wurtzite cadmium(II) oxide, n-type conduction | r2SCAN + SOC (remark: The undoped crystal's own electrons and holes change the coefficient by 10 μV/K or more up to 10¹⁸ per cm³ at 600 K and up to 10¹⁹ at 900 K, and the second set's often at heavier doping and lower temperature too. Those values hang on the gap, and on giving electrons and holes the same relaxation time. r2SCAN usually makes a gap too narrow. HSE06 gives these bands a gap of 1.10 eV) | highest power factor over relaxation time (with a coefficient of at least 100 microvolt per K, 600 K) 2.7 ×10¹⁰ W/(m K² s) | highest power factor over relaxation time (with a coefficient of at least 100 microvolt per K, 900 K) 5.5 ×10¹⁰ W/(m K² s)
BiCa2F (#14) | r2SCAN+rVV10 | mean phonon frequency (Ca) 170 cm-1 | mean phonon frequency (Bi) 69 cm-1 | mean phonon frequency (F) 277 cm-1
AlMnNd3S7 (#173), for T = 600 K | r²SCAN | cubic forces at classical thermal displacements percent of harmonic 25 | four phonon percent of heat carrying phonons scattering 8 | tunnelling percent of conductivity 27
Al2GaN3 (#8) | r²SCAN | largest longitudinal e 1.17 C/m² | largest longitudinal d 3.8 pC/N | largest shear d 4.9 pC/N | size of hydrostatic d 0.4 pC/N | largest longitudinal g 42.0 mV m/N | largest thickness coupling k2 3.9 %
AlCr5Se8 (F-43m), at 600 K | r²SCAN | frequency below which heat is carried (50%) 41 cm-1 | frequency below which heat is carried (90%) 99 cm-1
KIn(SeO3)2 (Pnma) | r²SCAN | isochoric specific heat at 298 K 0.477 J/(g K)
CoSrB (#129) | r²SCAN | electron phonon coupling lambda 0.07 | three lowest branches share of lambda 19 % | superconducting temperature 0.00 K | superconducting temperature anisotropic 0.00 K | Sommerfeld coefficient with phonon enhancement 1.3 mJ/(K² mol of formula units) | states of both spins at Fermi level 0.17 per eV per atom
corundum-type indium sesquioxide, for T = 600 K | r²SCAN | lattice thermal conductivity within one 100 nm grain (a) 4.7 W/(m K) | lattice thermal conductivity within one 100 nm grain (b) 4.7 W/(m K) | lattice thermal conductivity within one 100 nm grain (c) 4.3 W/(m K)
BN (boron nitride) (#42) | r2SCAN+rVV10 and r2SCAN | strongest infrared line 1372 cm-1 | strongest infrared line's intensity 1177 km/mol | total infrared intensity 2440 km/mol | highest polar longitudinal frequency 1622 cm-1 [experiment: BN (cubic, F-43m): zone-centre LO phonon 1306 cm⁻¹ (298 K, Raman scattering)]
Ti2CrAl2CuS8 (#8) | r2SCAN+U and HSE06 (remark: signs depend on the cell's orientation) | piezoelectric stress coefficient (e31) 0.08 C/m² | piezoelectric stress coefficient (e32) 0.12 C/m² | piezoelectric stress coefficient (e33) -0.02 C/m² | piezoelectric stress coefficient (e35) 0.06 C/m²
Au2SeS (#8) | HSE06 | electronic permittivity 11.1 | refractive index 3.33 | birefringence 1.330 | reflectance below the gap 0.290 | electronic polarisability 16.6 Å³ per formula unit
YAsP4 (#11) | r²SCAN (remark: without LO-TO splitting) | top optical phonon 495 cm⁻¹